| formula | symmetry | method | high-frequency dielectric constant ε∞ (r2SCAN) |
|---|---|---|---|
| double perovskite Ba2DySbO6 | - | r²SCAN | 3.97 |
| Ag2BeSnSe4 | I-4 | r²SCAN | 8.25 |
| lutetium zinc sulfide (Lu2ZnS4) | Pnma, no. 62 | r²SCAN | 5.61 |
| orthorhombic zinc tin nitride | Pna21, no. 33 | r²SCAN | 7.60 |
| K1 Li2 P1 Te4 | I-42m, no. 121 | r²SCAN | 6.17 |
| silver gold selenide (AgAuSe4) | P21/m, no. 11 | r²SCAN | 12.77 |
| cubic SrSnO3 | Pm-3m | r²SCAN | 3.85 |
| bromotrifluoromethane | Cmc21, no. 36 | r²SCAN | 2.19 |
| copper indium tungsten oxide (CuInW2O8) | C2/c, no. 15 | r²SCAN | 7.68 |
| AgCd2AlO4 | I-42m | r²SCAN | 4.69 |
| cadmium zinc telluride (CdZn3Te4) | P-43m, no. 215 | r²SCAN | 7.78 |
| Ho3 N1 O1 Se2 | C2/m, no. 12 | r²SCAN | 6.00 |
| Zn2TeS | Cm | r²SCAN | 6.77 |
| defect chalcopyrite cadmium indium telluride | - | r²SCAN | 8.45 |
| barium bismuth oxide (Ba2Bi2O5) | P21/c, no. 14 | r²SCAN | 4.87 |
| Ga2 Ge2 O7 | C2/c, no. 15 | r²SCAN | 3.27 |